{"compound": "Cu2TeI5Br", "space_group": "#1", "method": "r²SCAN+rVV10", "ΔH_mix relative to Cu2TeBr6 (R-3) and Cu2TeI6 (R-3) [meV atom⁻¹]": 3.245}
{"compound": "Cu2TeI3Br3", "space_group": "#1", "method": "vdW-DF2", "ΔH_mix relative to Cu2TeBr6 (R-3) and Cu2TeI6 (R-3) [meV atom⁻¹]": 2.569}